DFT results

* CaY4Au5 (space group P4/mmm, no. 123): r2SCAN meta-GGA average Bader charge of Ca 1.39 e, average Bader charge of Y 1.74 e, average Bader charge of Au -1.67 e
* KCaTmBr6 (space group P-31c, no. 163): r2SCAN+rVV10 average Bader charge of K 0.86 e, average Bader charge of Ca 1.56 e, average Bader charge of Tm 2.05 e, average Bader charge of Br -0.75 e
* Sc5Ni2Cu (space group I4/mcm, no. 140): r2SCAN meta-GGA average Bader charge of Sc 1.31 e, average Bader charge of Ni -2.13 e, average Bader charge of Cu -2.18 e
* Pt2Zn2Ga (space group P-3m1): r2SCAN meta-GGA average Bader charge of Pt -0.97 e, average Bader charge of Zn 0.57 e, average Bader charge of Ga 0.81 e
* SiSe2 (space group P2_1/c, no. 14): r2SCAN+rVV10 average Bader charge of Si 2.21 e, average Bader charge of Se -1.11 e
* Cs2Ag2PaSe4 (space group C2/m, no. 12): r2SCAN+rVV10 average Bader charge of Cs 0.78 e, average Bader charge of Ag 0.22 e, average Bader charge of Pa 2.09 e, average Bader charge of Se -1.02 e
* La3NiIr (space group C2/m): r2SCAN meta-GGA average Bader charge of La 1.10 e, average Bader charge of Ni -1.35 e, average Bader charge of Ir -1.96 e
* TlCaUCl6 (space group P-31c, no. 163): r2SCAN+U average Bader charge of Tl 0.81 e, average Bader charge of Ca 1.60 e, average Bader charge of U 2.14 e, average Bader charge of Cl -0.76 e